## TaNb14Mo in P4/mmm, neutral Nb vacancy defect (v_Nb) (site 1 of 5), vs. pure elements, 32 atoms/cell
HSE results
remark: doubtful: it includes the strain energy of another functional's geometry
defect formation energy: 3.1 eV

## (110) SrHN surface in I4mm, film 10.6 angstroms in thickness
GGA-PBEsol results
remark: doubtful: the cell isn't fully relaxed
electron affinity: 1.3 eV

## TiFePt14 in P4/mmm, neutral Pt vacancy (site 5 of 5), 32-atom cell, from the pure elements
vdW-DF-cx results
remark: doubtful: it includes the strain energy of another functional's geometry
defect formation energy: 1.9 eV

## pyrochlore lutetium titanate, W on the Ti site (W_Ti), 1 of 8 replaced
TM results
remark: doubtful: the moment doesn't fit the electron count, so bands are partly filled on this k-mesh
net spin moment of the cell: 1.888 μB
largest spin moment on one atom: 1.092 μB

## Al4NP2As in Pmm2, neutral N vacancy defect (v_N), simulation box of 32 atoms
GGA-PBEsol results
remark: doubtful: the moment doesn't fit the electron count, so bands are partly filled on this k-mesh
net spin moment of the cell: 0.772 μB
largest spin moment on one atom: 0.044 μB

## MgZn3Si2O8 in C2, neutral Li at an interstitial site (Li_i), vs. pure elements, 28 atoms/cell
SCAN+rVV10 results
remark: doubtful: it includes the strain energy of another functional's geometry
defect formation energy: 1.2 eV

## VHf2TaC4 in R-3m, neutral V vacancy, 32-atom cell
r2SCAN+SOC results
density of states within about 0.4 eV of the Fermi level: 0.282 states/eV per atom

## AlIn3P4 in Cmce
PET-OMat-S (machine-learned potential) results
volume: 21 Å³/atom

## CsNa2H3 in Immm, Pb substituting for Na, 1 in 18
GGA-PBEsol results
calculated widest gap near the Fermi level: 1.272 eV
calculated gap between filled and empty levels: 0.560 eV

## (100) Ti2MoAl3 surface in Cmmm, film 8.1 angstroms in thickness
r²SCAN results
mean distance to the nearest neighbour: 2.648 Å
distance between the film's outermost nuclei: 6.166 Å
shortest distance between two atoms: 2.570 Å

## CaZnSi2N4 in I-4, neutral Si vacancy defect (v_Si) (site 1 of 2), vs. pure elements, 40 atoms/cell
r2SCAN+D3(BJ)-ATM results
defect formation energy: 10.0 eV

## Mg2ScSbO6 in R3, neutral Sb-on-Mg antisite (site 2 of 2), 40-atom cell
HSE results
calculated widest gap near the Fermi level: 3.284 eV
calculated gap between filled and empty levels: 0.000 eV